TiNiAl2(110) slab (P4/mmm), 8.0 Å film / MACE-MPA-0 (machine-learned potential) / surface energy 1.64 J/m^2
BaLa2Se3(10-10) slab (P-3m1), 3.8 Å film / HSE12 (remark: doubtful: it includes the strain energy of another functional's geometry) / surface energy 0.98 J/m^2
Sn4SbAs2 (I-42m) / r2SCAN-L / calculated bandgap 0.00 eV
Sn7Ge9 (P1), neutral tin antisite on the germanium site (Sn_Ge) (site 8 of 9), 32-atom cell / r2SCAN / calculated highest occupied to lowest unoccupied eigenvalue gap 0.000 eV
La3Cu2Sn2(100) slab (Immm), 4.4 Å film / LDA / magnetization M 0.00 μB/atom
La2Rh3Au (R-3m), silver atom occupying a rhodium lattice site (Ag_Rh), 1 in 12 / OFR2 / electronic density of states near the Fermi level (within about 0.4 eV) 0.669 states/eV per atom
HgZn2S3(100) slab (Imm2), 5.8 Å film / LDA / conduction band minimum below the vacuum level 4.45 eV
2H-CuAlO2(10-10) slab (P63/mmc), 12.3 Å film / r2SCAN+D3(BJ) / conduction band minimum below the vacuum level 3.06 eV
Y3Cu4Si2 (C2/m), neutral copper vacancy (V_Cu) (next to 1 Cu and 2 Si), 27-atom cell / r2SCAN / average outward displacement of the defect's nearest neighbors 0.066 angstrom / largest displacement magnitude among host-lattice atoms 0.131 angstrom
Hg2Mg3STe3Se (Pm) / MACE-MPA-0 (machine-learned potential) / S-wave velocity of the polycrystalline material 1.686 km s⁻¹ / Debye characteristic temperature from elastic data 176.9 K
Au5Ag4 (I4/mmm), neutral Ag interstitial, 27-atom cell / r2SCAN / electronic density of states near the Fermi level (within about 0.4 eV) 0.281 states/eV per atom
Sr2VN3 (C2/c), (001) surface, 18.3 Å film / HISS+SOC / conduction band minimum below the vacuum level 1.62 eV
Bi2O2BrI, sheet / r2SCAN+D4 (remark: doubtful) / ionization energy 6.72 eV
AlGaIn6N6As2 (Cm) / r2SCAN+rVV10 / cell volume per atom 16.7 Å^3/atom
Ru5AuGa6 (Immm) / optB88-vdW / electronic density of states near the Fermi level (within about 0.4 eV) 0.486 states/eV per atom
PtCu (Pmc21), palladium atom occupying a platinum lattice site (Pd_Pt) (next to 9 Cu and 3 Pt), 1 in 12 / r2SCAN+SOC (remark: doubtful: it includes the strain energy of another functional's geometry) / ΔE_sub 0.06 eV
HfZrN2(010) slab (Pmmn), 9.0 Å film / r2SCAN / calculated bandgap 0.00 eV
InAlO3 (Cmc21) / r2SCAN+D3(BJ) / calculated density 5.215 g/cc / mean distance to the closest neighbouring atom 1.842 angstrom / cell length a 3.209 angstrom / unit-cell edge length c 5.090 angstrom / average distance from Al to its 4 nearest neighbors 1.787 angstrom
Nb5S2 (I4/mmm) / r2SCAN / calculated bandgap 0.00 eV
Sb2Se3, tellurium atom occupying a selenium lattice site (Te_Se) (site 1 of 2) in a sheet, 1 in 18 / r2SCAN / calculated largest eigenvalue gap in the neighborhood of the Fermi level 1.251 eV / calculated highest occupied to lowest unoccupied eigenvalue gap 1.251 eV
Mg2Ni3In3 (P63/mcm), silicon atom occupying an indium lattice site (Si_In), 1 in 12 / LDA / electronic density of states near the Fermi level (within about 0.4 eV) 0.390 states/eV per atom
Pd2AsSe(001) slab (P21/c), 8.5 Å film / AM05 (remark: doubtful: it includes the strain energy of another functional's geometry) / surface energy 0.96 J/m^2
Sc4Rh3Cu (P4/mmm), (110) surface, 11.2 Å film / HSE06 / electronic density of states near the Fermi level (within about 0.2 eV) 0.582 states/eV per atom
YGaAl2N4 (Pm), Pb substituting for Ga, 1 in 4 / DD-PBE0 / calculated largest eigenvalue gap in the neighborhood of the Fermi level 1.072 eV / calculated highest occupied to lowest unoccupied eigenvalue gap 1.055 eV / net spin magnetisation per cell 1 μ_B / largest atomic spin magnetic moment 0.208 μ_B